Simulation summary

Q: What does DD-PBE0 on HSE06 geometries give for the complex formed by substitutional hafnium on the zirconium site and substitutional titanium on the zirconium site in baddeleyite (zirconium oxide) (charge -2, spin 1, about C1 symmetry, nucleus: O with 2 Zr at 2.11 to 2.20 Å, 1 Hf at 2.12 Å and 1 Ti at 2.31 Å, 2.31 Å from the atom with the most spin)?
A: The ¹⁷O isotropic hyperfine coupling constant is 1.55 MHz, the axial component of the ¹⁷O hyperfine tensor, (A∥ − A_iso)/2 is 0.43 MHz, the ¹⁷O quadrupole coupling constant is -0.67 MHz and the Voronoi spin population of the atom is 0.025 electrons.

Task: estimate the DD-PBE0 on HSE06 geometries result for the complex formed by substitutional hafnium on the aluminum site and substitutional silicon on the aluminum site in alpha-aluminium oxide (space group R-3c) (charge +1, spin 1/2, about C3 symmetry, nucleus: O with 2 Al at 1.80 to 1.81 Å and 1 Hf at 2.04 Å, 2.39 Å from the atom with the most spin, mean of 3 alike) (remark: this charge is never the stable one).
Answer: ¹⁷O isotropic hyperfine coupling constant -66.7 MHz, axial component of the ¹⁷O hyperfine tensor, (A∥ − A_iso)/2 -17.1 MHz, ¹⁷O quadrupole coupling constant -2.67 MHz and Voronoi spin population of the atom 0.111 electrons

Q: What does PBEsol on HSE06 geometries give for substitutional zinc on the hafnium site in hafnium zirconate (HfZrO₄) (space group Pc) (polar orthorhombic phase, Hf and Zr in alternate (001) planes, charge -1, spin 1/2, about C1 symmetry, nucleus: O with 1 Zn at 2.09 Å, 1 Hf at 2.26 Å and 1 Zr at 2.28 Å, with the most spin) (remark: this charge is never the stable one)?
A: The ¹⁷O isotropic hyperfine coupling constant is -24.1 MHz, the axial component of the ¹⁷O hyperfine tensor, (A∥ − A_iso)/2 is -87.1 MHz, the ¹⁷O quadrupole coupling constant is -8.81 MHz and the Voronoi spin population of the atom is 0.592 electrons.

Q: What does HSE give for the complex formed by substitutional scandium on the magnesium site and substitutional titanium on the magnesium site in rock-salt magnesia (charge 0, spin 3/2, about C2v symmetry, nucleus: O with 5 Mg at 2.03 to 2.11 Å and 1 Ti at 2.21 Å, 2.21 Å from the atom with the most spin, mean of 2 alike)?
A: The ¹⁷O isotropic hyperfine coupling constant is 0.42 MHz, the axial component of the ¹⁷O hyperfine tensor, (A∥ − A_iso)/2 is 1.17 MHz, the ¹⁷O quadrupole coupling constant is -0.25 MHz, the quadrupolar asymmetry parameter η_Q is 0.66, the Voronoi spin population of the atom is 0.060 electrons and the integrated p spin density inside the atomic PAW sphere is 0.014 electrons.

Q: What does DD-PBE0 on HSE06 geometries give for the complex formed by substitutional nitrogen on the oxygen site and substitutional zirconium on the hafnium site in monoclinic hafnium dioxide (space group P2₁/c) (charge 0, spin 1/2, on the O site with 3 Hf at a mean 2.08 Å, about C1 symmetry, nucleus: O with 3 Hf at 2.05 to 2.13 Å, 2.79 Å from the atom with the most spin) (remark: this charge is never the stable one)?
A: The ¹⁷O isotropic hyperfine coupling constant is -6.80 MHz, the axial component of the ¹⁷O hyperfine tensor, (A∥ − A_iso)/2 is -4.69 MHz and the Voronoi spin population of the atom is 0.028 electrons.

Q: What does PBEsol on HSE06 geometries give for the complex formed by substitutional carbon on the oxygen site and substitutional chlorine on the oxygen site in β-gallia (space group C2/m) (charge 0, spin 1/2, on the O site with 3 Ga at a mean 1.91 Å and the O site with 4 Ga at a mean 2.01 Å, about Cs symmetry, nucleus: O with 3 Ga at 1.83 to 1.96 Å, 2.98 Å from the atom with the most spin, mean of 2 alike) (remark: this charge is never the stable one)?
A: The ¹⁷O isotropic hyperfine coupling constant is -23.2 MHz, the axial component of the ¹⁷O hyperfine tensor, (A∥ − A_iso)/2 is -7.08 MHz, the ¹⁷O quadrupole coupling constant is 5.35 MHz and the Voronoi spin population of the atom is 0.044 electrons.

Q: What does r2SCAN on HSE06 geometries give for the complex formed by substitutional boron on the silicon site and sodium at an interstitial site in α-quartz silicon dioxide (space group P3₂21) (charge +1, spin 1/2, about C1 symmetry, nucleus: O with 2 Si at 1.60 to 1.62 Å, 2.5 Å from the atom with the most spin) (remark: not fully relaxed; in a test radical the isotropic part was over 25% off the all-electron value)?
A: The ¹⁷O isotropic hyperfine coupling constant is -20.9 MHz and the axial component of the ¹⁷O hyperfine tensor, (A∥ − A_iso)/2 is -14.8 MHz.

Q: What does r2SCAN on HSE06 geometries give for the complex formed by a silicon-on-hafnium antisite and a silicon-on-hafnium antisite in zircon-type hafnium orthosilicate (charge +2, spin 1, about C1 symmetry, nucleus: O with 1 Si at 1.67 Å and 1 Hf at 2.16 Å, 2.84 Å from the atom with the most spin) (remark: in a test radical the isotropic part was over 25% off the all-electron value)?
A: The ¹⁷O isotropic hyperfine coupling constant is -49.4 MHz and the axial component of the ¹⁷O hyperfine tensor, (A∥ − A_iso)/2 is -57.0 MHz.